{"formula": "TlLiNiF4", "sg": "I4mm", "xc": "LDA+U", "remark": "doubtful", "electron band mass [m0]": 2.01}
{"formula": "LuAlO3", "sg": "P63/mmc", "case": "ε_biax = -1.5% in the (10-10) plane", "xc": "PBEsol", "mean atomic volume [Å^3/atom]": 11}
{"formula": "Cd2HgTe3", "sg": "I-4m2", "xc": "PBE", "bulk modulus [GPa]": 35}
{"formula": "W3Mo2N5", "sg": "P-6m2", "case": "+0.8% uniaxial strain along [11-20]", "xc": "PET-MAD-S 1.6 (machine-learned potential)", "mean atomic volume [Å^3/atom]": 10}
{"formula": "HfTa2Nb3C6", "sg": "Cm", "xc": "PBE", "remark": "doubtful: it includes the strain energy of another functional's geometry", "heat of formation [eV atom⁻¹]": -0.7}
{"formula": "body-centered cubic Ni", "experiment": "Ni (bcc, Im-3m): saturation moment per atom = 0.52 μB (film under 3.5 nm thick on GaAs(001))", "xc": "PBE", "magnetic moment [μ_B/atom]": 0.5}
{"formula": "Sb2Se8I", "sg": "I422", "xc": "PBE", "density of states within about 0.4 eV of the Fermi energy [states/eV per atom]": 0.420}
{"formula": "AlCl3", "case": "sheet", "xc": "r²SCAN", "remark": "without LO-TO splitting", "highest Γ-point phonon frequency [cm⁻¹]": 495}